DFT results

hybrid DFT (HSE06) gives Ta on Zr's site next to interstitial O in monoclinic ZrO2 [P21/c] (charge 0, spin 1/2, about C1 symmetry, nucleus: Zr with 8 O at 2.08 to 2.36 Å, 2.11 Å from the atom with the most spin) (remark: this charge is never the stable one; the isotropic part is numerically unsure by about 3 MHz; the isotropic part lacks core polarization) a principal ⁹¹Zr hyperfine value (smallest in size) of 15.7 MHz, a principal ⁹¹Zr hyperfine value (middle in size) of 16.2 MHz and a principal ⁹¹Zr hyperfine value (largest in size) of 17.1 MHz.